First-principles data

r2SCAN meta-GGA run on orthorhombic perovskite PbZrO₃ [Pbam, #55], B_Zr finished: Bader charge of the B atom (defect charge +1) = 2.40 e, Bader charge of the B atom (defect charge -1) = 2.41 e, Bader charge of the B atom (defect charge -5) = 2.39 e
r²SCAN on HSE06 geometries run on β-Ga2O3 [C2/m], Be on Ga's site next to In on Ga's site, charge +1, spin 1, on the Ga site with 4 O at a mean 1.84 Å and the Ga site with 6 O at a mean 2.00 Å, about C1 symmetry, nucleus: Ga with 4 O at 1.82 to 1.93 Å, 3.2 Å from the atom with the most spin finished: net spin on the atom (in its Voronoi cell) = -0.007 electrons
r²SCAN ΔSCF on r²SCAN+rVV10 geometries run on non-crystalline HfO₂ carrying 6.7 OH per nm² of surface, F atom (bonded to C, and to Hf of the surface) of intact adsorbed CH2F2, coverage 0.84 per nm² (remark: its lab check passed, but had no case like this; one small patch, and a learned potential made the glass) finished: core-level F 1s binding energy (from the vacuum level of the adsorbate-free surface, calibrated to one measured line) = 692.70 eV
HSE06 hybrid DFT run on C on Si's site near the interface of SiO2 on 4H-SiC(11-20), 6.8 Å into the 4H-SiC from interface 1, at a site bonded to 4 C, Fermi level at the VBM of 4H-SiC, against graphite and Si (remark: one site in one model; not checked against measurements) finished: formation energy (charge 0) = 3.80 eV
r2SCAN meta-GGA run on interstitially incorporated Nb in amorphous TaB₂, relaxed from the largest voids, mean over sites (remark: a learned potential made the glass) finished: Bader charge of Nb (at rest) = 1.18 e, Bader volume of Nb (at rest) = 12.0 Å³, magnetic moment of Nb (at rest) = 0 μB, distance from Nb to its nearest atom (at rest) = 2.22 Å
rev-vdW-DF2//r²SCAN+rVV10 run on α-quartz SiO2(10-10) with 7.6 vicinal silanols per nm², after replacing 5.3 OH per nm² by F, reaction OH(surface) + 1/2 F2(g) → F(surface) + 1/2 O2(g) + 1/2 H2(g), 1.31 nm² cell (remark: not checked against measurements) finished: mean reaction energy (from zero up to this coverage) = -0.47 eV
DFT (PBEsol) run on polar orthorhombic (Pca21) ZrO2 with Sr on 6.25% of the cation sites and Ta on 12.5% of the cation sites, stress-free, one quasi-random Zr26Ta4Sr2O64 cell, uniform polarization reversal through the tetragonal structure (remark: not checked against measurements; probably an upper bound; the tetragonal structure is distorted) finished: switching barrier = 29.1 meV per formula unit
PW6B95-D3(BJ)//ωB97X-D3(BJ) run on gas-phase ligand exchange Cu(hfac)(cod) + AlH3 → CuH(cod) + AlH2(hfac), cod: 1,5-cyclooctadiene, hfac: hexafluoroacetylacetonate (remark: not checked against measurements) finished: transition-state enthalpy at 298 K (relative to the separated reactants, singlet path, step 2 of 2) = -131.3 kJ/mol
DD-RSH-CAM run on Si2CN4 [Aea2], Mo on C's site (remark: less sure for a partly filled d or f shell; a charge may not be stable; the carriers may be the host's own) finished: transition level above valence band (-3/-4) = 7.24 eV, transition level below conduction band (-3/-4) = 0.21 eV
r2SCAN meta-GGA run on amorphous ternary oxide containing indium and zinc in a mole ratio of 5 to 1, nearest metal to an H on metal at an O vacancy holding one H (charge -1; with two electrons trapped on metals) (remark: such values missed their lab check, which had only other elements; a learned potential made the glass; most sites may ionize in a larger cell; some sites aren't minima in HSE06; most sites are probably less stable than at charge +1) finished: size of the quadrupole coupling C_Q of ¹¹⁵In (mean over 11 sites where that is In) = 296 MHz, size of the quadrupole coupling C_Q of ¹¹⁵In (lowest of 11 sites where that is In) = 152 MHz, size of the quadrupole coupling C_Q of ¹¹⁵In (highest of 11 sites where that is In) = 427 MHz, scatter (1σ) of the size of the quadrupole coupling C_Q of ¹¹⁵In (over 11 sites where that is In) = 101 MHz, size of the quadrupole coupling C_Q of ¹¹⁵In (mean over the 7 sites where it's bonded to 4 O and 1 H) = 325 MHz, size of the quadrupole coupling C_Q of ¹¹⁵In (mean over the 3 sites where it's bonded to 5 O and 1 H) = 186 MHz
HSE06 hybrid DFT run on θ-Al₂O₃ [C2/m, #12], (V_O + Ga_Al) complex, in its lowest form at each charge (remark: the supercell may bias an open shell's anisotropy; not checked against measurements) finished: change in formation energy at a hydrostatic volume change of -1.5% (charge -1, Fermi level at the valence band top) = 49 meV, change in formation energy at a hydrostatic volume change of +1.5% (charge -1, Fermi level at the valence band top) = -57 meV, change in formation energy at -2% biaxial strain in the (001) plane (charge -1, Fermi level at the valence band top) = -23 meV, change in formation energy at -1% strain under uniaxial stress along [100] (charge -1, Fermi level at the valence band top) = 24 meV, change in formation energy at +1% strain under uniaxial stress along [100] (charge -1, Fermi level at the valence band top) = -28 meV
TASK on r²SCAN geometries run on F-43m GaP containing 7.7×10²⁰ cm⁻³ of O_P defects (3.12% of P sites), periodic array of neutral dopants, at the undoped r2SCAN lattice, no spin-orbit coupling (remark: not checked against measurements) finished: calculated mean energy of the majority-spin impurity band in the gap (above the valence band edge) = 1.51 eV, calculated bottom of the majority-spin impurity band in the gap (above the valence band edge) = 1.07 eV, calculated top of the majority-spin impurity band in the gap (above the valence band edge) = 1.63 eV, filling of the majority-spin impurity band in the gap = 93 %, share on O of the majority-spin impurity band in the gap = 9 %, share on O's neighbors of the majority-spin impurity band in the gap = 38 %